We ran r2SCAN on Zr₆N₅ [C2/m, No. 12] and found that its intrinsic resistivity at 300 K is 42.5 μΩ cm.
When GaBaGe(112̄8) [P6₃/mmc, No. 194] is calculated with r2SCAN+rVV10, the γ_surf is 0.77 J/m2.
We ran r2SCAN+DMFT at 600 K with a fixed double counting, paramagnetic, with an assumed rate for phonons on Heusler Ni2MnGe [Fm-3m] and found that its ρ(T = 600 K) calculated within DMFT is 89 μΩ cm and its S (DMFT, 600 K) is 15.7 μV/K.
We ran r2SCAN+rVV10 on Sn₂ZnBeAs₄ [I4̄2m, No. 121] and found that its shear modulus G is 41 GPa and its E is 102 GPa.
We ran r2SCAN+rVV10 on GaTi₄C₂ [P6₃/mmc, No. 194] and found that its photon-energy span of the hyperbolic band is 0.00 eV, its chroma C* is 5, its lightness L* is 73, its CIE a* is 3, its b* (yellowness/blueness) is 4 and its smallest eigenvalue of the plasma frequency tensor is 1.35 eV.
When MgZn7O8 [P3m1] is calculated with r2SCAN+rVV10, for one domain at 0 K, the magnitude of the longitudinal piezoelectric coefficient d_33 along c is 13.4 pC/N.
We ran r2SCAN+rVV10 on calcium thiogallate(0001) [R3̄m, No. 166] and found that its γ_surf is 0.13 J/m2.
When AlMg₃Sc₄ [P4/mmm, No. 123] is calculated with r2SCAN, with independent particles, the optical constant k of the film at 193 nm is 2.46, the n (film, λ = 193 nm) is 0.90 and the film thickness required to reach an optical density of 3 at 193 nm is 46 nm.